DFT results

crystal & symmetry & functional & result \\
\hline
Be3PoTe2 & P3m1 & perturbation theory for the dielectric response (r²SCAN) & electronic permittivity behind the polarons 7.35 \\
ordered SnTe$_{0.5}$S$_{0.5}$ & #31 & r²SCAN & electronic permittivity behind the polarons 14.27; static permittivity behind the polarons 25.8; mean energy of the longitudinal polar phonons 23 meV \\
Sr$_2$SnO$_4$ & #138 & r²SCAN & electronic permittivity behind the polarons 3.64; static permittivity behind the polarons 14.4; saturation velocity by the textbook estimate 1.20 10⁵ m/s \\
body-centered cubic Ag$_3$PO$_4$ & - & r²SCAN & electronic permittivity behind the polarons 4.11 \\
BiOF & Pbcm & r²SCAN & electronic permittivity behind the polarons 4.50 \\
AgAs$_2$ & #14 & r²SCAN & electronic permittivity behind the polarons 16.23 \\